First-principles data

## Mn3Ge (Pm-3m), +1.5% uniaxial strain along [001]
PET-OMat-S (machine-learned potential) results
energy difference ΔE with respect to the unstrained lattice: 0.843 meV/atom
uniaxial stress (+ tensile, − compressive): 1.479 GPa

## MoRh$_{6}$Sn (P4/mmm, tetragonal), -1% (001) biaxial strain
PBEsol results
density of states N(E) averaged over approximately E$_{F}$ ± 0.2 eV: 0.616 states/eV per atom
energy difference ΔE with respect to the unstrained lattice: 3.884 meV/atom
average in-plane stress (tensile positive): -4.345 GPa